Calculated properties

| formula | symmetry | case | theory | result |
|---|---|---|---|---|
| TaW2Mo2C5 | P3m1 | - | PBEsol | DOS within ~0.4 eV of EF 0.295 states/eV per atom; GH 240.1 GPa; aggregate Young's modulus Y (VRH) 592.5 GPa; C11 639.1 GPa; C12 240.7 GPa; C13 175.8 GPa |
| Mo6PtAl | Pm-3 | neutral Pt vacancy, 32-atom cell, from the pure elements | PET-MAD-S 1.6 (machine-learned potential) | formation enthalpy 4.41 eV |